First-principles data

When Nb1 O6 V2 (space group P1, triclinic) is calculated with GW (G0W0@r2SCAN), the theoretical direct band gap is 1.15 eV and the theoretical band gap in the presence of spin-orbit coupling is 1.13 eV.